Computed values

Sn$_{2}$SiSeS$_{3}$ (Cm, no. 8) was studied in r2SCAN meta-GGA, where its volume equals 28.4 Å³ per atom.